Calculated properties

Crystal & Symmetry & Case & Theory & Remark & Result \\
\hline
Ta4RhGa & I422 & - & BLYP & - & density of states within about 0.4 eV of the Fermi energy 0.890 states/eV per atom \\
PdCu3 & - & (100) surface slab, ca. 7 Å thick, outermost copper exchanged for cadmium & r²SCAN & - & electron work function 3.91 eV \\
MgPb6S7 & No. 12 & (100) slab, 12.9 Å slab & MS0 & - & E_vac − E_VBM 4.63 eV \\
YCo2In & Pmma & (001) surface, 21.2 Å film & r²SCAN & doubtful & electron work function 3.94 eV \\
Mg8In3 & C2/m & (100) surface, 9.6 Å film & r²SCAN & - & ⟨d_NN⟩ 3.049 Å; separation of the film's two opposite outermost atomic planes 8.569 Å; shortest interatomic distance 2.999 Å \\
ordered Rb0.5Li0.5Cl & No. 63 & - & HSE & - & ΔE_f -2.02 eV atom⁻¹ \\
Mg5Zr4 & No. 139 & - & WC & - & density of states within about 0.2 eV of the Fermi energy 0.722 states/eV per atom \\
Pd2Au3CuSn6 & P-3m1 & (10-10) surface, 10.9 Å film & r²SCAN & - & electron work function 4.38 eV \\
PdAgSn2 & No. 164 & - & MACE-MPA-0 (machine-learned potential) & - & elastic tensor component C44 24.32 GPa; isotropic Poisson ratio (VRH) 0.386 \\
LaScSe2 & No. 166 & (11-20) slab, 4.0 Å slab & PET-MAD-S 1.6 (machine-learned potential) & - & surface energy 0.88 J/m2 \\
BaPd2Al5 & Immm & (100) surface, 10.4 Å film & r²SCAN & - & density of states within about 0.2 eV of the Fermi energy 0.540 states/eV per atom \\
RbTiSe2 & No. 15 & (001) slab, 5.5 Å slab & HSE03 & - & calculated band gap E_g 1.52 eV \\
PbSnO3 & C2/m & (110) surface, 12.7 Å film & vdW-DF2 & - & CBM depth below vacuum 3.91 eV \\
MgCo3Al2 & - & (110) surface slab, ca. 8 Å thick, outermost aluminum exchanged for thallium & HSE & - & calculated band gap E_g 0.00 eV \\
LiBa2AlS4 & P21/m & - & GGA-PBEsol & - & frequency of the lowest Γ-point optical mode (negative values denote imaginary frequencies) 18.30 cm⁻¹ \\
CoPt5 & Cmmm & (010) surface, 11.6 Å film & PBEsol+DMFT & - & maximum long-time d-shell magnetic moment in the paramagnetic phase 1.809 μ_B; maximum instantaneous local moment of a d shell 2.006 μ_B \\
LuSn2 & - & (001) film, about 8 Å thick & LDA+U & - & density of states within about 0.2 eV of the Fermi energy 0.526 states/eV per atom \\
PtTeSe4 & No. 12 & - & N12 & - & density of states within about 0.4 eV of the Fermi energy 0.387 states/eV per atom \\
Ru2PtCuAl2 & No. 65 & V_Al⁰ defect, pure-element reservoirs, 24-atom supercell & rev-vdW-DF2 & doubtful: it includes the strain energy of another functional's geometry & formation enthalpy 3.76 eV \\
La2NSeF & No. 12 & (010) slab, 8.1 Å slab & GGA-PBEsol & - & surface energy 0.84 J/m2 \\
BaY2S3 & P-3m1 & (10-10) surface, 10.3 Å film & r²SCAN & - & surface energy 1.22 J/m2 \\
ZrNb2WN4 & No. 156 & - & r²SCAN+SOC & - & density of states within about 0.4 eV of the Fermi energy 0.302 states/eV per atom \\
4H-SiC & - & S_C defect (site 1 of 2), 1-in-16 replacement & TM & - & calculated energy separation between the highest filled and lowest empty states 0.125 eV \\
fluorite-type PtIn2 & - & (311) slab, 7.7 Å slab & r²SCAN+SOC & - & electron work function 4.44 eV \\
HfVS2Se2 & Cm & - & r²SCAN+D3(BJ) & - & mean layer spacing 5.991 Å \\
La2PtNi4Sb3 & No. 21 & As_Sb defect (5-fold site), 1-in-9 replacement & HSE & - & density of states within about 0.4 eV of the Fermi energy 0.432 states/eV per atom \\
BaSr2Pd & No. 63 & Hf_Sr defect, 1-in-12 replacement & PET-OMat-S (machine-learned potential) & - & energy of substitution 1.39 eV \\
Hg2Zn3S5 & Imm2 & (100) surface, 7.8 Å film & HSE & - & calculated band gap E_g 2.53 eV \\
Bi4Te4SeS & P2/m & - & LDA & doubtful: the gap is so narrow that the bands may be inverted & direction-averaged hole mass m_h (harmonic mean) 0.136 mₑ \\
Ta2Mo2CN3 & No. 156 & - & MS2 & - & density of states within about 0.4 eV of the Fermi energy 0.317 states/eV per atom \\
NbRu2RhAl2 & No. 99 & Ni_Ru defect (8-fold site), 1-in-8 replacement & PET-OMat-S (machine-learned potential) & - & energy of substitution 0.18 eV \\
NaBa4CuC2O10 & No. 121 & Ba_i⁰ defect, 36 atoms per supercell & HSE & - & largest displacement magnitude among host-lattice atoms 1.542 Å \\